DFT results

MACE-MPA-0 (machine-learned potential) gives the Zr-Mn-Cu compound Zr2MnCu (space group P4/mmm, No. 123) (P4/mmm-ordered, unlike-pair fraction 67%) an average volume per atom of 17 Å³/atom. hybrid DFT (HSE06) predicts that Nb3AlN2 (space group P63/mmc) (-2% biaxial strain in the (0001) plane) has an average volume per atom of 13 Å³/atom. PET-OMat-S (machine-learned potential) predicts that the Fe-Co compound FeCo3 (space group Pm-3m, No. 221) has an average volume per atom of 11 Å³/atom. rev-vdW-DF2 gives Zn2CrS4 (space group P1) (remark: not the ground state) an average volume per atom of 21 Å³/atom. DFT-PBEsol gives the Ta-W-Co compound Ta5W4Co (space group P4/mmm, No. 123) an average volume per atom of 16 Å³/atom. DFT-PBEsol predicts that the Hf-Fe-Zn compound Hf2Fe2Zn (space group Immm, No. 71) has an average volume per atom of 15 Å³/atom. DFT (r2SCAN) gives Ti4Al2CN (space group P-31m, No. 162) an average volume per atom of 13 Å³/atom. hybrid DFT (HSE06) predicts that the Ag-Al compound Ag2Al (space group Cmcm, No. 63) has an average volume per atom of 17 Å³/atom. PET-OMat-S (machine-learned potential) gives MnOsSi2 (manganese osmium silicide) (space group P2_1, No. 4) (at a pressure of 12 GPa) an average volume per atom of 12 Å³/atom. MACE-MPA-0+D3(BJ) (machine-learned potential) predicts that Ga2AlAs3 (gallium aluminum arsenide) (space group Cmc2_1, No. 36) (-0.5% [100] uniaxial strain) has an average volume per atom of 23 Å³/atom. hybrid DFT (HSE06) gives SnSi4O9 (space group C2, No. 5) an average volume per atom of 11 Å³/atom. DFT-PBEsol gives ordered In0.5Ga0.5P (space group P3m1, No. 156) (-3% equibiaxial strain in (0001)) an average volume per atom of 22 Å³/atom. DFT-PBEsol gives Ag3GeTe4 (space group Pmn2_1, No. 31) an average volume per atom of 30 Å³/atom. DFT-PBEsol gives Sn3Pb3C4Ge2 (space group Pmm2, No. 25) an average volume per atom of 21 Å³/atom. DFT-PBEsol gives the Ta-Ti-Nb-Pd compound TaTiNb5Pd (space group Immm, No. 71) (+1.2% [100] uniaxial strain) an average volume per atom of 17 Å³/atom. DFT (r2SCAN) predicts that the Mn-Cr-Co compound Mn14CrCo (space group P4/mmm, No. 123) (at a pressure of 12 GPa) has an average volume per atom of 10 Å³/atom. DFT (r2SCAN) predicts that Ba3GeBr2 (space group Immm, No. 71) has an average volume per atom of 39 Å³/atom. PET-OMat-S (machine-learned potential) predicts that InGa6As6Sb (space group R3m, No. 160) (at a pressure of 8 GPa) has an average volume per atom of 23 Å³/atom. DFT-PBEsol gives the Hf-Rh-Pb compound Hf6RhPb2 (space group P-62m, No. 189) an average volume per atom of 21 Å³/atom. DFT-PBEsol gives Sc2ZrNiCu2Al3 (space group Amm2, No. 38) (+1.5% equibiaxial strain in (100)) an average volume per atom of 16 Å³/atom. r2SCAN+rVV10 predicts that Mg5Ir6Al (space group Immm) has an average volume per atom of 14 Å³/atom. MS2 gives the Sc-Zr-Pd compound Sc2ZrPd (space group P4/mmm, No. 123) an average volume per atom of 21 Å³/atom. optB88-vdW gives COTe (space group R3m, No. 160) an average volume per atom of 27 Å³/atom. DFT-PBEsol predicts that KLaSn2O6 (potassium lanthanum tin oxide) (space group I-42m, No. 121) (-1% equibiaxial strain in (001)) has an average volume per atom of 13 Å³/atom.